Computed values

At the SevenNet-0 (machine-learned potential) level, YGa$_{2}$AlO$_{6}$ (Cm, monoclinic) shows a Voigt–Reuss–Hill shear modulus of 42.25 GPa and a polycrystalline Young's modulus (Hill) of 115.0 GPa. According to DFT-PBE, In$_{4}$PAsSb$_{2}$ (R3m, rhombohedral) ((0001) biaxial strain, ε = +1%) (remark: doubtful) has a mean density of states in a window of roughly ±0.2 eV centred on E$_{F}$ of 0.051 states/eV per atom. According to DFT-r2SCAN, PtAgCu$_{3}$ (R3m, rhombohedral) has a calculated band gap of 0.00 eV. According to DFT-PBE, Fe$_{2}$CoPd (Cmmm, orthorhombic) has a mean density of states in a window of roughly ±0.2 eV centred on E$_{F}$ of 0.886 states/eV per atom, a mean Fermi speed of 3.007 10⁵ m/s, a spin polarization near the Fermi level of -68.09 % and a maximum spin magnetic moment on a single atom of 2.763 μB. According to revPBE, Hf$_{3}$ZrC$_{3}$As (Pmmm, orthorhombic) has a calculated band gap of 0.00 eV. According to SevenNet-0 (machine-learned potential), In$_{2}$GaAlSb$_{4}$ (P3m1, trigonal) ((11-20) biaxial strain, ε = -1.2%) has a strain-induced change in total energy of 1.678 meV per atom and an average in-plane stress (σ$_{xx}$ + σ$_{yy}$)/2 (tensile > 0) of -0.676 GPa. At the DFT-HSE06 level, InAl$_{2}$As$_{3}$ (P3m1, trigonal) (at the lattice parameters of InAl$_{2}$Sb$_{3}$) shows a calculated band gap of 0.00 eV. At the DFT-PBEsol level, Cs$_{2}$PbSnI$_{6}$ (P4/m, tetragonal) (-3% (001) biaxial strain, out-of-plane dimension fixed) shows a mean NN distance of 3.212 Å, a minimum first-shell distance around Cs of 3.775 Å and a distance from Cs to its farthest first-shell neighbor of 4.152 Å.